First-principles data

A two-dimensional (2D) nanosheet of Bi<sub>2</sub>GaSbS<sub>6</sub> was studied in GGA-PBEsol (remark: doubtful), where its mean interatomic distance between gallium and its 3 nearest neighbouring atoms equals 2.358 angstrom.